Compound & Space group & Functional & Colour CIELAB (L*) & Colour CIELAB (a*) & Colour CIELAB (b*) & Colour CIELAB (C*) \\
\hline
LaAu$_{11}$Sn & C2/m & DFT (r2SCAN) & 84 & 1 & 11 & 11 \\
Al8C3N4 & R-3m & DFT (r2SCAN) & 46 & -3 & -2 & 3 \\
TlCu$_{2}$Se$_{2}$ & I4/mmm & DFT (r2SCAN) & 63 & -3 & 1 & 4 \\
MgZrCu$_{2}$ & P6$_{3}$/mmc & DFT (r2SCAN) & 75 & -1 & 1 & 1 \\